Calculated properties

Calculations on MoCo₂B₄ (Immm) with r2SCAN+SOC (remark: not checked against measurements) yield a ballistic conductance per area (across the (001) plane) of 0.390 ×10¹⁵ S/m², a ballistic conductance per area (across the (100) plane) of 0.511 ×10¹⁵ S/m², a ballistic conductance per area (across the (010) plane) of 0.597 ×10¹⁵ S/m², a ballistic conductance per area (across the (110) plane) of 0.575 ×10¹⁵ S/m², a ballistic conductance per area (across the (101) plane) of 0.508 ×10¹⁵ S/m² and a ballistic conductance per area (across the (011) plane) of 0.587 ×10¹⁵ S/m².

With r2SCAN+rVV10 with HSE06 band edges, we obtain for the manganese interstitial (Mnᵢ) in α-SnO (P4/nmm) (remark: a lower state may be missing; a further charge may be stable; this method missed its lab check) a highest stable charge of 1 e and a lowest stable charge of 0.00 e.

Calculations on a Ge vacancy near the interface of pseudomorphic Ge on Si(001) (2.2 Å into the Ge from interface 1, at a site bonded to 4 Ge) with DFT-HSE06 (remark: one site in one model; this method missed its lab check) yield an isotropic Ge-73 hyperfine coupling of the atom with the most spin (charge state -1) of -221.3 MHz.

Calculations on gallium-site cadmium adjacent to gallium-site aluminum (Cd_Ga–Al_Ga) in wurtzite GaN (P6₃mc) (charge 0, spin 1/2, about Cs symmetry, nucleus: Al with 4 N at 1.85 to 1.91 Å, part of the defect, 3.38 Å from the atom with the most spin) with r2SCAN on HSE06 geometries yield a quadrupole coupling eQVzz/h of ²⁷Al of -2.92 MHz and a net spin on the atom (in its Voronoi cell) of 0.000 electrons.

Calculations on an O atom (neighbours Ga at 1.86 Å (which has 4 O), In at 2.06 Å (5 O), In at 2.21 Å (6 O)) in am-InGaZnO₄ (defect-free cell from quench 8, reconstructed into a lower-energy geometry, 1 eV spectral smearing, energy scale anchored to the experimental peak of ZnO) with r2SCAN with half a core hole (remark: such values missed their lab check; a learned potential made the glass) yield an onset of the O K-edge absorption (where the cross-section reaches 0.25 Mb) of 531.29 eV, a centroid of the O K-edge absorption (over 528 to 548 eV) of 538.89 eV, a peak energy of the O K-edge absorption (1st of 3 peaks) of 533.1 eV, a peak energy of the O K-edge absorption (2nd of 3 peaks) of 538.0 eV and a peak energy of the O K-edge absorption (3rd of 3 peaks) of 546.0 eV.

With rev-vdW-DF2, we obtain for AbC BaC-stacked HfSSe on HfS₂, with HfSSe ordered Se-Hf-S from the bottom (stacking sequence read from the bottom up, capital letters denote anions, lattice-matched by strain) (remark: not checked against measurements) a computed band gap of 0.5 eV.

With ωB97X-D3(BJ), we obtain for the gas-phase protonolysis TS for RuOF₃I + HI → RuOF₂I₂ + HF (reaction path with 2S+1 = 1) a H-F distance (forming bond) of 1.46 Å and a H-F Mayer bond order (forming bond) of 0.16.

With PBEsol on HSE06 geometries, we obtain for an O vacancy with 2 La in place of Hf and Zr beside it (charge 0; 0.8 Å into the orthorhombic Hf0.5Zr0.5O2 from the interface; nearest its centre are La at 1.8 Å, O at 1.9 Å and La at 2.1 Å) in a stack of amorphous SiO₂ with an orthorhombic Hf₀.₅Zr₀.₅O₂(100) overlayer (remark: atoms' shifts narrowly missed their lab check; one small model of the interface; the alloy is an ordered stand-in; includes a wider rearrangement of the stack; atoms move off their sites) an initial-state O 1s binding-energy shift caused by the defect (one atom 3.9 Å from the defect's centre) of -0.43 eV, an initial-state O 1s binding-energy shift caused by the defect (one atom 4.0 Å from the defect's centre) of -0.36 eV, an initial-state Si 2p binding-energy shift caused by the defect (one atom 4.1 Å from the defect's centre) of 0.12 eV, an initial-state Si 2p binding-energy shift caused by the defect (one atom 4.3 Å from the defect's centre) of -0.14 eV, an initial-state O 1s binding-energy shift caused by the defect (one atom 4.4 Å from the defect's centre) of 0.47 eV and an initial-state O 1s binding-energy shift caused by the defect (one atom 4.6 Å from the defect's centre) of -0.33 eV.

Calculations on a substitutional tellurium impurity adjacent to a substitutional gold impurity (Te_Si–Au_Si) in Si-I (net charge 0, electron spin 1/2, roughly Cs local symmetry) with r2SCAN on HSE06 geometries yield a net spin on all the Au atoms of 0.18 electrons, a net spin on all the Si atoms of 0.81 electrons and a net spin on all the Te atoms of 0.01 electrons.

With DFT-HSE06, we obtain for hafnium-site titanium adjacent to hafnium-site tin (Ti_Hf–Sn_Hf) in monoclinic HfO₂ (P2₁/c) (charge -1, spin 1/2, about C1 symmetry, nucleus: O with 1 Ti at 2.02 Å and 2 Hf at 2.03 to 2.09 Å, 2.02 Å from the atom with the most spin) a net p spin on the atom (in its PAW sphere) of -0.003 electrons.

With DFT-r2SCAN, we obtain for Y on Al's site next to a vacancy of N in wurtzite AlN (P63mc) (charge +1) (remark: leaves out electrons in basins with no nucleus) a Bader charge of Al (mean over 2 atoms 2.4 Å from the defect's centre) of 1.85 e, a Bader charge of Al (one atom 2.5 Å from the defect's centre) of 2.07 e, a Bader charge of N (mean over 3 atoms 2.6 Å from the defect's centre) of -2.26 e, a Bader charge of N (one atom 2.8 Å from the defect's centre) of -2.39 e, a Bader charge of N (mean over 4 atoms 3.2 Å from the defect's centre) of -2.39 e and a Bader charge of Al (mean over 2 atoms 3.3 Å from the defect's centre) of 2.40 e.

With HSE06 on r2SCAN geometries, we obtain for an O atom (bonded to 2 Ga and 1 Zn; 2.66 Å from the defect) at an O vacancy (charge +2; the missing O was bonded to 3 Ga; nearest metals Ga at 2.2 Å, Ga at 2.5 Å, Ga at 2.6 Å, Ga at 3.1 Å and Zn at 3.1 Å) in amorphous Ga-Zn oxide (Ga:Zn = 5:1) (remark: such values missed their lab check; a learned potential made the glass) a quadrupole coupling C_Q of ¹⁷O of 5.49 MHz.